- β-aluminum titanate (space group Cmcm): GGA-PBEsol formation energy -3.09 eV/atom [measured: formation enthalpy -2625.5 kJ/mol (298 K)]
- Cs2MoO2S2 (space group C2/c): r²SCAN formation energy -1.76 eV/atom
- ordered In0.25Al0.25Ga0.5P0.25Sb0.75 (space group Cm): GGA-PBEsol formation energy -0.13 eV/atom
- ordered In0.8Al0.2As0.4Sb0.6 (space group Imm2): GGA-PBEsol formation energy -0.12 eV/atom
- Al5N2AsSb2 (space group Cm): GGA-PBEsol formation energy -0.42 eV/atom
- Ga3In2P4Sb (space group Imm2): GGA-PBEsol formation energy -0.23 eV/atom
- NaInGa2S4 (space group I4/m): GGA-PBEsol formation energy -0.68 eV/atom
- Zn2TeSe (space group Cm): MACE-MPA-0 (machine-learned potential) formation energy -0.48 eV/atom
- BeZn2Ge3As6 (space group C2): SevenNet-0 (machine-learned potential) formation energy -0.18 eV/atom
- TaRh (space group P2/m): PET-MAD-S 1.6 (machine-learned potential) formation energy -0.47 eV/atom
- CrPb3SeTe3 (space group R3m): SevenNet-l3i5 (machine-learned potential) formation energy -0.35 eV/atom
- RbK2TlCl4 (space group P2/m): SevenNet-l3i5 (machine-learned potential) formation energy -1.77 eV/atom